Computed values

- Nb-Cr-Co compound NbCrCo [Imma, #74], at 3 GPa: HSE06 hybrid DFT density of states N(E) averaged over approximately EF ± 0.2 eV 0.621 states/eV per atom
- La2AgCu [Fm-3m]: MACE-MPA-0 (machine-learned potential) VRH shear modulus G 15.49 GPa, modulus of elasticity (Hill average) 42.05 GPa, c11 64.11 GPa, c12 41.54 GPa, c44 19.15 GPa, Hill-averaged Poisson ratio 0.357
- indium gallium zinc oxide (InGaZnO4) [R3m, #160], +4.5% shear strain between [0001] and [11-20]: PBEsol on HSE06 bands + SOC isotropically averaged electron mobility μe at 300 K 327.0 cm²/Vs; vs observed: InGaZnO4 (amorphous): electron mobility 2.5 cm²/(V s) (Hall mobility, low-quality film (low laser fluence), as deposited, 3-5e19 carriers per cm3)
- TlAu2Sb (thallium gold antimonide) [R-3m, #166]: DFT (PBEsol) density of states N(E) averaged over approximately EF ± 0.2 eV 0.456 states/eV per atom, Fermi-surface average of vF 10.26 10⁵ m/s, VRH shear modulus G 11.35 GPa, modulus of elasticity (Hill average) 32.26 GPa, c11 92.73 GPa, c12 62.91 GPa
- Fr2K2BrCl3 [Pm, #6]: r2SCAN meta-GGA (remark: doubtful) mh* (harmonic average over directions) 3.208 m_0
- TaNi5 [F-43m]: optB88-vdW computed band gap Eg 0.00 eV
- Cu2CdSiSTe3 [Cm, #8]: DFT (PBEsol) B0 62 GPa
- InGaO3 [Cmc21]: SevenNet-l3i5+D3(BJ) (machine-learned potential) heat of formation -1.72 eV atom⁻¹